Calculated properties

According to PBEsol on r²SCAN+rVV10 geometries, a shorted FeCAP made of (001)-oriented Pca21 Hf$_{0.5}$Zr$_{0.5}$O$_2$ and Mo(110) electrodes (8 cation planes thick, ordered alloy, bcc Mo strained to fit the film, abrupt single-domain model, polarization relative to cubic fluorite, Pt replacing the metal in the top electrode's first plane, P pointing away from the top interface) (remark: not checked against measurements; an electrode reconstructed) has an out-of-plane electric field in the film (negative if it opposes the polarization) of -3.9 MV/cm. At the PBEsol on r²SCAN+rVV10 geometries level, a zero-bias junction of FE Hf$_{0.5}$Zr$_{0.5}$O$_2$(001) (Pca2_1) with Ti-terminated TiN(111) on both sides (8 cation planes thick, ordered alloy, rock-salt TiN strained to fit the film, single domain, polarization counted from cubic fluorite, with Sn in place of all the outermost cations at its top interface, polarized toward the top interface) (remark: not checked against measurements; an interface reacted) shows an out-of-plane electric field in the film (negative if it opposes the polarization) of 4.3 MV/cm.